First-principles data

| crystal | symmetry | functional | mean density of states in a window of roughly ±0.2 eV centred on EF [states/eV per atom] |
|---|---|---|---|
| Hf3P | Cmcm | SOGGA | 0.628 |